crystal, system, functional, remark, Gibbs free energy increase at 25 °C between the two points that define the ωB97M-V barrier [kJ/mol]
Si–N bond cleavage by aqueous HF2⁻ in the silicon nitride cluster model Si(NH2)2(OH)-NH2, "plus 3 explicit H2O, etchant conc. 1 M, proceeding associatively", B3LYP-D4/C-PCM, this method missed its lab check; ωB97M-V's Si-N barriers are far below those from measured etch rates, 38.2
"the aqueous cleavage of the Si-O bond of C6H18O3Si3 (SMILES C[Si]1(C)O[Si](C)(C)[O:2][Si:1](C)(C)O1, between its mapped atoms) by water", "3 further explicit waters, in pure water, direct path with no adduct", B3LYP-D4/C-PCM, this method missed its lab check, 150.4
cleavage of the Si–O bond of Si(OH)3-OH by H3PO4 in the presence of H3O⁺ in water, "3 more waters included explicitly, 1 mol dm⁻³ etchant with its components already associated, proceeds associatively", B3LYP-D4/C-PCM, this method missed its lab check, 37.0
the aqueous cleavage of the Si-Ge bond of SiH(SiH3)2-GeH3 (a cluster model of SiGe) by OH⁻, "3 further explicit waters, etchant at 1 mol/L, associative path", B3LYP-D4/C-PCM, this method missed its lab check; ωB97M-V's barriers for Ge and SiGe are far above those from measured etch rates, 79.9
the aqueous cleavage of the Si-N bond of Si(OPO(OH)2)(OH)2-NHSiH3 (a cluster model of nitride in phosphoric acid) by OH⁻, "3 further explicit waters, etchant at 1 mol/L, associative path", B3LYP-D4/C-PCM, this method missed its lab check; ωB97M-V's Si-N barriers are far below those from measured etch rates, 63.2
aqueous cleavage of the Si-O bond of Si(OH)3-OB(OH)3⁻ (a cluster model of borosilicate glass) by water (helped by H3PO4), "plus 3 explicit H2O, etchant conc. 1 M, proceeding associatively", B3LYP-D4/C-PCM, this method missed its lab check, 93.2
aqueous-phase breaking of the Ge-Cl bond of Ge(OH)3-Cl by the F⁻ ion, "plus 3 explicit H2O, etchant conc. 1 M, proceeding associatively", B3LYP-D4/C-PCM, this method missed its lab check, 24.3
the aqueous cleavage of the Si-N bond of Si(NH2)2F-NHSiH3 (a cluster model of silicon nitride) by F⁻, "6 further explicit waters, etchant at 1 mol/L, associative path", B3LYP-D4/C-PCM, "this method missed its lab check; probably overstates the barrier, as another protonated group would leave first; ωB97M-V's Si-N barriers are far below those from measured etch rates", 61.5